According to PBEsol+DMFT, VOF (P4<sub>1</sub>2<sub>1</sub>2) has a largest persistent d-electron local moment in the paramagnet of 1.973 Bohr magnetons and an instantaneous d-shell moment (maximum over sites) of 2.151 Bohr magnetons.

According to HSE, an YScAsTe(11-20) slab (R3m) (thickness t = 6.0 Å) (remark: doubtful: it includes the strain energy of another functional's geometry) has a surface energy γ of 1.06 J m-2.